SnZrO<sub>4</sub> in C2/c, #15
functional: HSE06
lattice constant a: 6.831 Å
lattice constant b: 10.58 Å
lattice constant c: 5.046 Å
density: 6.670 g/cm³
mean distance to the nearest neighbour: 2.021 Å
β of the conventional cell: 131.6 °

Sn<sub>2</sub>TeSe<sub>6</sub> in C2/m, #12, 2D slab, 2L
functional: LDA
ionization potential: 5.74 eV

InCsBr<sub>2</sub> in C2/c, #15
functional: LAK
hole mass (harmonic mean over directions): 0.785 m_e

Sr3Al2O6 in I4/mmm, (101) surface, 11.0 Å film
functional: PBEsol
computed smallest direct gap: 2.955 eV
experiment: bulk Sr3Al2O6 (Pa-3): band gap 6.3 eV